First-principles data

- bond-switch-generated a-SiO₂ of normal density, one CO molecule, at the TS, bottleneck of one cell, ring = 8 Si + 8 O, d(bottleneck center–nearest atom) = 2.41 Å in the unperturbed host, guest–host d_min = 2.49 Å for C···O: r²SCAN+rVV10 (remark: the glass is a bond-switching model) atoms-in-molecules (AIM) net molecular charge -0.04 e, separation of the bonded atoms in the molecule 1.139 Å, greatest distance moved by any atom of the glass 0.29 Å, host strain energy 0.23 eV
- a-SiCN:H with 39 at.% H (modeled as Si₃₆N₂₂C₂₈H₅₄), one triplet O2 molecule, static, min.-energy site, 1 cell, d(center–nearest atom) = 2.79 Å in pristine glass, min. contact d(O···H) = 2.67 Å: r²SCAN+rVV10 (remark: the glass is a bond-switching model; the search can miss sites where the gas takes an electron or reacts) atoms-in-molecules (AIM) net molecular charge -0.03 e, molecular spin moment ratio μ_mol/μ_free 0.99, separation of the bonded atoms in the molecule 1.226 Å, greatest distance moved by any atom of the glass 0.14 Å, host strain energy 0.00 eV
- carbon-doped oxide (SiCOH) with one CH3 for every three Si (amorphous Si₃₀C₁₀O₅₅H₃₀ model), one NH3 molecule, saddle-point configuration at one amorphous cell's bottleneck, nearest atom 2.13 Å from the bottleneck center in the gas-free matrix, minimum penetrant–matrix distance H–O 1.85 Å: r²SCAN+rVV10 (remark: the glass is a bond-switching model; what the saddle joins is unconfirmed; a lower path may be missing; the top is approximate, as no saddle converged) atoms-in-molecules (AIM) net molecular charge 0.00 e, length of the molecule's longest bond 1.019 Å, greatest distance moved by any atom of the glass 0.72 Å, host strain energy 0.18 eV
- amorphous TiO₂ network, one H2O molecule, at the TS, bottleneck of one cell, ring = 5 Ti + 5 O, d(bottleneck center–nearest atom) = 1.4 Å in the unperturbed host, guest–host d_min = 1.41 Å for H···O: r²SCAN+rVV10 (remark: a learned potential made the glass; bonds of the glass change; for the intact gas, which may also react with the glass) atoms-in-molecules (AIM) net molecular charge 0.03 e, length of the molecule's longest bond 1.040 Å, greatest distance moved by any atom of the glass 1.03 Å, host strain energy 2.03 eV
- a-SiOC (9 at.% C, H-free, Si₄₂C₁₀O₆₄ supercell), one N2 molecule, static, min.-energy site, 1 cell, d(center–nearest atom) = 3.27 Å in pristine glass, min. contact d(N···O) = 3.07 Å: r²SCAN+rVV10 (remark: the glass is a bond-switching model; for the intact gas, which may also react with the glass) atoms-in-molecules (AIM) net molecular charge -0.01 e, separation of the bonded atoms in the molecule 1.112 Å, greatest distance moved by any atom of the glass 0.02 Å, host strain energy 0.00 eV
- amorphous Si₃N₄ network, one H2 molecule, static, min.-energy site, 1 cell, d(center–nearest atom) = 2.47 Å in pristine glass, min. contact d(H···Si) = 2.44 Å: r²SCAN+rVV10 (remark: a learned potential made the glass; for the intact gas, which may also react with the glass) atoms-in-molecules (AIM) net molecular charge -0.01 e, separation of the bonded atoms in the molecule 0.750 Å, greatest distance moved by any atom of the glass 0.03 Å, host strain energy 0.02 eV
- OSG network (SiCOH) of composition Si₂₇C₁₈O₄₅H₅₄ with 1.5 silicon atoms per CH3 group, one HF molecule, static, min.-energy site, 1 cell, d(center–nearest atom) = 2.59 Å in pristine glass, min. contact d(H···O) = 1.72 Å: r²SCAN+rVV10 (remark: the glass is a bond-switching model) atoms-in-molecules (AIM) net molecular charge -0.04 e, separation of the bonded atoms in the molecule 0.952 Å, greatest distance moved by any atom of the glass 0.15 Å, host strain energy 0.05 eV
- amorphous Si₃₆F₈O₆₈ representing fluorosilicate glass (SiOF) with 7 at.% F, one NH3 molecule, static, min.-energy site, 1 cell, d(center–nearest atom) = 2.16 Å in pristine glass, min. contact d(H···F) = 2.01 Å: r²SCAN+rVV10 (remark: the glass is a bond-switching model) atoms-in-molecules (AIM) net molecular charge 0.06 e, length of the molecule's longest bond 1.023 Å, greatest distance moved by any atom of the glass 0.34 Å, host strain energy 1.18 eV
- a-C:H with 36 at.% H (modeled as C₉₆H₅₄), one Cl2 molecule, static, min.-energy site, 1 cell, d(center–nearest atom) = 2.29 Å in pristine glass, min. contact d(Cl···H) = 2.06 Å: r²SCAN+rVV10 (remark: the glass is a bond-switching model; for the intact gas, which may also react with the glass) atoms-in-molecules (AIM) net molecular charge -0.25 e, separation of the bonded atoms in the molecule 2.072 Å, greatest distance moved by any atom of the glass 0.44 Å, host strain energy 0.42 eV
- glassy phosphosilicate network of composition Si₃₂P₄O₇₄ with 0.125 P atoms per Si, one H2O molecule, TS geometry, bottleneck site of one supercell, within a ring formed by 8 Si, 1 P and 9 O atoms, centred 2.15 Å from the closest atom of the undistorted network, shortest contact H···O = 1.78 Å: r²SCAN+rVV10 (remark: the glass is a bond-switching model) atoms-in-molecules (AIM) net molecular charge 0.00 e, length of the molecule's longest bond 0.969 Å, greatest distance moved by any atom of the glass 0.43 Å, host strain energy 0.37 eV
- amorphous SiO2 with one OH group to six Si (modelled as Si36O75H6), one NH3 molecule, at one cell's bottleneck, in a ring of 9 Si and 9 O atoms, centred 1.73 Å from the nearest atom of the undisturbed glass, closest contact H to O 1.88 Å, at the transition state: r²SCAN+rVV10 (remark: the glass is a bond-switching model) atoms-in-molecules (AIM) net molecular charge 0.06 e, length of the molecule's longest bond 1.026 Å, greatest distance moved by any atom of the glass 2.00 Å, host strain energy 2.27 eV, strain energy remaining after removal of the gas 0.12 eV
- amorphous HfAl₂O₅ network, one H2O molecule, static, min.-energy site, 1 cell, d(center–nearest atom) = 2.27 Å in pristine glass, min. contact d(H···O) = 1.44 Å: r²SCAN+rVV10 (remark: a learned potential made the glass; for the intact gas, which may also react with the glass) atoms-in-molecules (AIM) net molecular charge -0.11 e, length of the molecule's longest bond 1.026 Å, greatest distance moved by any atom of the glass 0.26 Å, host strain energy 1.13 eV
- amorphous Si₄O₅N₂ network, one HF molecule, static, min.-energy site, 1 cell, d(center–nearest atom) = 2.47 Å in pristine glass, min. contact d(H···O) = 1.61 Å: r²SCAN+rVV10 (remark: a learned potential made the glass; for the intact gas, which may also react with the glass) atoms-in-molecules (AIM) net molecular charge -0.05 e, separation of the bonded atoms in the molecule 0.957 Å, greatest distance moved by any atom of the glass 0.05 Å, host strain energy 0.07 eV
- amorphous SiC:H with a hydrogen content of 42 at.% (simulation cell Si₄₀C₄₄H₆₀), one HCl molecule, at one cell's bottleneck, in a ring of 9 Si and 9 C atoms, centred 1.59 Å from the nearest atom of the undisturbed glass, closest contact H to H 1.17 Å, at the transition state: r²SCAN+rVV10 (remark: the glass is a bond-switching model; for the intact gas, which may also react with the glass; a lower path may be missing) atoms-in-molecules (AIM) net molecular charge -0.14 e, separation of the bonded atoms in the molecule 1.363 Å, greatest distance moved by any atom of the glass 0.53 Å, host strain energy 1.10 eV
- a-SiOₓ (x = 1.75, Si₄₀O₇₀ model), one H2O molecule, static, min.-energy site, 1 cell, d(center–nearest atom) = 2.71 Å in pristine glass, min. contact d(H···O) = 2.06 Å: r²SCAN+rVV10 (remark: the glass is a bond-switching model) atoms-in-molecules (AIM) net molecular charge 0.00 e, length of the molecule's longest bond 0.971 Å, greatest distance moved by any atom of the glass 0.10 Å, host strain energy 0.09 eV
- hydrogenated amorphous silicon carbonitride (SiCN:H) with 21% H (modelled as Si46N32C26H28), one H2 molecule, at one cell's lowest site, centred 2.42 Å from the nearest atom of the undisturbed glass, closest contact H to H 2.38 Å, at rest: r²SCAN+rVV10 (remark: the glass is a bond-switching model; for the intact gas, which may also react with the glass) atoms-in-molecules (AIM) net molecular charge 0.00 e, separation of the bonded atoms in the molecule 0.748 Å, greatest distance moved by any atom of the glass 0.01 Å, host strain energy 0.00 eV
- non-crystalline SiBCN with 8 atom % H (represented by Si₂₈B₂₄N₅₄C₈H₁₀), one CO2 molecule, at one cell's bottleneck, in a ring of 7 Si, 4 B, 1 C and 10 N atoms, centred 2.17 Å from the nearest atom of the undisturbed glass, closest contact O to H 2.05 Å, at the transition state: r²SCAN+rVV10 (remark: the glass is a bond-switching model; for the intact gas, which may also react with the glass) atoms-in-molecules (AIM) net molecular charge -0.07 e, length of the molecule's longest bond 1.169 Å, greatest distance moved by any atom of the glass 0.37 Å, host strain energy 0.27 eV
- organosilicate glass (SiCOH) with one methyl group to each Si (modelled as Si22C22O33H66), one H2O molecule, at one cell's lowest site, centred 2.04 Å from the nearest atom of the undisturbed glass, closest contact H to O 1.90 Å, at rest: r²SCAN+rVV10 (remark: the glass is a bond-switching model) atoms-in-molecules (AIM) net molecular charge -0.02 e, length of the molecule's longest bond 0.972 Å, greatest distance moved by any atom of the glass 0.44 Å, host strain energy 0.06 eV
- amorphous Si₂N₂O network, one H2 molecule, static, min.-energy site, 1 cell, d(center–nearest atom) = 2.7 Å in pristine glass, min. contact d(H···N) = 2.36 Å: r²SCAN+rVV10 (remark: a learned potential made the glass) atoms-in-molecules (AIM) net molecular charge -0.02 e, separation of the bonded atoms in the molecule 0.747 Å, greatest distance moved by any atom of the glass 0.05 Å, host strain energy 0.01 eV
- amorphous Ta₃N₅ network, one H2O molecule, static, min.-energy site, 1 cell, d(center–nearest atom) = 2.05 Å in pristine glass, min. contact d(H···N) = 1.62 Å: r²SCAN+rVV10 (remark: a learned potential made the glass; bonds of the glass change; for the intact gas, which may also react with the glass) atoms-in-molecules (AIM) net molecular charge -0.06 e, length of the molecule's longest bond 1.024 Å, greatest distance moved by any atom of the glass 0.64 Å, host strain energy 0.75 eV
- amorphous HfSiO₄ network, one H2 molecule, static, min.-energy site, 1 cell, d(center–nearest atom) = 2.63 Å in pristine glass, min. contact d(H···O) = 2.26 Å: r²SCAN+rVV10 (remark: a learned potential made the glass) atoms-in-molecules (AIM) net molecular charge 0.01 e, separation of the bonded atoms in the molecule 0.752 Å, greatest distance moved by any atom of the glass 0.11 Å, host strain energy 0.02 eV
- sp²-hybridized amorphous BN, one Cl2 molecule, static, min.-energy site, 1 cell, d(center–nearest atom) = 3.04 Å in pristine glass, min. contact d(Cl···B) = 3.05 Å: r²SCAN+rVV10 (remark: the glass is a bond-switching model; for the intact gas, which may also react with the glass) atoms-in-molecules (AIM) net molecular charge -0.05 e, separation of the bonded atoms in the molecule 1.995 Å, greatest distance moved by any atom of the glass 0.11 Å, host strain energy 0.07 eV
- organosilicate glass (SiCOH) with CH2 as a quarter of its bridges (modelled as Si32C16O48H32), one HCl molecule, at one cell's lowest site, centred 2.61 Å from the nearest atom of the undisturbed glass, closest contact H to O 2.00 Å, at rest: r²SCAN+rVV10 (remark: the glass is a bond-switching model) atoms-in-molecules (AIM) net molecular charge -0.01 e, separation of the bonded atoms in the molecule 1.299 Å, greatest distance moved by any atom of the glass 0.26 Å, host strain energy 0.04 eV
- Si₂₈B₆P₄O₇₅ model of BPSG with three B and two P for every 14 Si, one N2 molecule, migration saddle point at a single cell's bottleneck, within a ring of 7 Si, 1 B, 3 P and 11 O, nearest atom of the unperturbed glass 2.39 Å from the center, N–O the shortest contact at 2.58 Å: r²SCAN+rVV10 (remark: the glass is a bond-switching model) atoms-in-molecules (AIM) net molecular charge -0.01 e, separation of the bonded atoms in the molecule 1.112 Å, greatest distance moved by any atom of the glass 0.53 Å, host strain energy 0.29 eV
- non-crystalline SiOCN with 11 atom % H (represented by Si₄₀O₄₀N₁₈C₁₀H₁₄), one HF molecule, static, min.-energy site, 1 cell, d(center–nearest atom) = 2.15 Å in pristine glass, min. contact d(H···O) = 1.58 Å: r²SCAN+rVV10 (remark: the glass is a bond-switching model; for the intact gas, which may also react with the glass) atoms-in-molecules (AIM) net molecular charge -0.04 e, separation of the bonded atoms in the molecule 0.962 Å, greatest distance moved by any atom of the glass 0.10 Å, host strain energy 0.06 eV
- hydrogenated amorphous silicon, with 10% H (modelled as H12Si108), one HF molecule, at one cell's bottleneck, in a ring of 11 Si atoms, centred 1.46 Å from the nearest atom of the undisturbed glass, closest contact H to H 1.22 Å, at the transition state: r²SCAN+rVV10 (remark: a learned potential made the glass; for the intact gas, which may also react with the glass; a lower path may be missing) atoms-in-molecules (AIM) net molecular charge -0.17 e, separation of the bonded atoms in the molecule 0.994 Å, greatest distance moved by any atom of the glass 0.69 Å, host strain energy 0.51 eV
- borosilicate glass with four B to 15 Si (modelled as Si30B8O72), one H2 molecule, at one cell's bottleneck, in a ring of 6 Si, 2 B and 8 O atoms, centred 2.05 Å from the nearest atom of the undisturbed glass, closest contact H to O 2.11 Å, at the transition state: r²SCAN+rVV10 (remark: the glass is a bond-switching model) atoms-in-molecules (AIM) net molecular charge 0.00 e, separation of the bonded atoms in the molecule 0.738 Å, greatest distance moved by any atom of the glass 0.29 Å, host strain energy 0.16 eV